{"compound": "amorphous HfO₂ with 6.7 OH per nm², then with OH replaced by F at 0.8 per nm²", "system": "recoil ejection of HfF from the surface, outward normal recoil of the entire HfF group, E = 15.4 eV (6 Hf-O bonds to the substrate, Hf depth 1.67 Å from the topmost atom), 1.19 nm² lateral cell, 0 K, 1 trajectory, ejected fragment = kicked atoms + ligands carried along − any that split off", "method": "r²SCAN molecular dynamics", "remark": "may be off, as the trajectory didn't conserve energy well; a learned potential made the glass", "rise of the departing fragment (at 137.63 fs) [Å]": 3.50, "rise of the departing fragment (at 170.62 fs) [Å]": 4.00, "rise of the departing fragment (at 200.13 fs) [Å]": 4.51, "rise of the departing fragment (at 228.26 fs) [Å]": 5.02, "rise of the departing fragment (at 258.12 fs) [Å]": 5.50}
{"compound": "(110)-oriented aluminum with 2.2 × 10¹⁴ bromine atoms/cm² added to its bare surface", "system": "recoil ejection of Br from the surface, kick along the outward normal to the Br atom, which has 1 Br-Al bond to the surface and is outermost, 0.90 nm² cell at 0 K, one trajectory after a recoil of 3.346 eV, the departing fragment being the kicked atoms with any ligands that hung on them, less any that have broken away", "method": "r²SCAN molecular dynamics", "rise of the departing fragment (at 21.57 fs) [Å]": 0.58, "rise of the departing fragment (at 40.65 fs) [Å]": 1.01, "rise of the departing fragment (at 71.81 fs) [Å]": 1.53, "rise of the departing fragment (at 124.84 fs) [Å]": 2.03, "rise of the departing fragment (at 156 fs) [Å]": 2.52, "rise of the departing fragment (at 239.95 fs) [Å]": 3.02}
{"compound": "hydroxylated wurtzite ZnO(0001), with 5.6 bridging OH per nm²", "system": "recoil ejection of Zn from the surface, kick along the outward normal to the Zn atom, which has 4 Zn-O bonds to the surface and lies 2.37 Å below the highest atom, 1.08 nm² cell at 0 K, one trajectory after a recoil of 12.24 eV, the departing fragment being the kicked atoms with any ligands that hung on them, less any that have broken away", "method": "r²SCAN molecular dynamics", "rise of the departing fragment (at 91.23 fs) [Å]": 3.53, "rise of the departing fragment (at 109.23 fs) [Å]": 4.04, "rise of the departing fragment (at 127.23 fs) [Å]": 4.51}
{"compound": "(0001)-oriented ruthenium with 1.3 × 10¹⁴ oxygen atoms/cm² added to its bare surface", "system": "recoil ejection of RuO from the surface, outward normal recoil on the RuO moiety as a whole, bridging ligands shared with neighbours included, surface coordination 9 Ru-Ru/2 O-Ru, Ru 1.09 Å down from the highest atom, 0.76 nm² surface cell, 0 K, 10.3 eV, one trajectory, ejecta defined as the kicked atoms with ligands still bound, less any that have separated", "method": "r²SCAN molecular dynamics", "rise of the departing fragment (at 167.72 fs) [Å]": 3.50}